First-principles data

1. an O vacancy with added H near the interface of amorphous HfO2 on amorphous SiO2, 0.8 Å into the amorphous SiO2 from interface 1: DFT-HSE06 (remark: one site in one model; not checked against measurements) E_b (positive if bound) vs. interstitial H 4.0 Å into amorphous SiO2, E_F at mid-gap of amorphous HfO2 0.44 eV